Crystal & Symmetry & System & Method & Remark & Result \\
\hline
SiTiN$_2$ & No. 166 & (11$\bar{2}$0) face, film 5.6 angstroms in thickness & PBE & - & density of states within about 0.2 eV of the Fermi level 0.634 states/eV per atom \\
B2 YRh & Pm-3m & (110) surface, 19.1 Å film & PBE & - & density of states within about 0.2 eV of the Fermi level 0.613 states/eV per atom \\
CoAuInBi & No. 31 & - & PBEsol & - & density of states within about 0.2 eV of the Fermi level 0.593 states/eV per atom \\
Pt$_2$Bi$_3$Sb & No. 148 & (0001) face, film 7.9 angstroms in thickness & r2SCAN & - & density of states within about 0.2 eV of the Fermi level 0.447 states/eV per atom \\
CuSn$_4$ & No. 68 & (110) face, film 5.6 angstroms in thickness & PBE & - & density of states within about 0.2 eV of the Fermi level 0.416 states/eV per atom \\
Ag$_2$In$_3$ & No. 164 & (10$\bar{1}$0) face, film 4.1 angstroms in thickness & PBEsol & - & density of states within about 0.2 eV of the Fermi level 0.676 states/eV per atom \\
ordered W$_{0.5}$Mo$_{0.5}$Si$_2$ & No. 123 & (101) face, film 11.9 angstroms in thickness & PBE & - & density of states within about 0.2 eV of the Fermi level 0.419 states/eV per atom \\
MoAl$_5$ & No. 182 & (10$\bar{1}$0) face, film 4.3 angstroms in thickness & r2SCAN & - & density of states within about 0.2 eV of the Fermi level 0.609 states/eV per atom \\
TiNbSi$_2$ & No. 71 & - & PBEsol & - & density of states within about 0.2 eV of the Fermi level 0.486 states/eV per atom; mean Fermi velocity 5.356 10⁵ m/s \\
MoC & No. 216 & (110) face, film 8.2 angstroms in thickness & PBE & - & density of states within about 0.2 eV of the Fermi level 0.601 states/eV per atom \\
Ru$_2$Co$_3$Si$_5$ & No. 123 & - & PBEsol & - & density of states within about 0.2 eV of the Fermi level 0.500 states/eV per atom \\
L10 NiPt & - & (110) face, film 3.8 angstroms in thickness & PBEsol & - & density of states within about 0.2 eV of the Fermi level 1.586 states/eV per atom; spin polarisation near the Fermi level -48.36 %; largest spin moment on one atom 0.796 μB \\
TiSSe & No. 156 & 2D form, thickness of 4 layers & PBE+D3(BJ) & - & density of states within about 0.2 eV of the Fermi level 0.244 states/eV per atom \\
ScTe$_2$Sb$_3$Se & No. 160 & - & PBE & doubtful & density of states within about 0.2 eV of the Fermi level 0.172 states/eV per atom \\
Ru2N & R-3m & (11-20) surface, 4.1 Å film & WC & - & density of states within about 0.2 eV of the Fermi level 1.075 states/eV per atom \\
hcp Na & - & (0001) face, film 15.5 angstroms in thickness & RPBE & - & density of states within about 0.2 eV of the Fermi level 0.494 states/eV per atom \\